DFT results

Compound, Case, Functional, Remark, ¹¹⁵In quadrupolar coupling constant C_Q [MHz], EFG asymmetry parameter η
amorphous InGaZnO4 of low density (5.24 g/cm³), "In atom (neighbours O at 2.04, 2.17, 2.20 and 2.42 Å; H at 1.79 Å; nearest metal Zn at 3.03 Å; 1.79 Å from the defect) at interstitial H (charge -1; as H on metal; nearest metals In at 1.8 Å, In at 2.8 Å, Ga at 3.0 Å, Zn at 3.2 Å and In at 3.3 Å)", HSE06 on r²SCAN geometries, "such values missed their lab check, which had only other elements; a learned potential made the glass; usually not the lowest form at this charge; includes a lasting rearrangement of the glass", -465, 0.25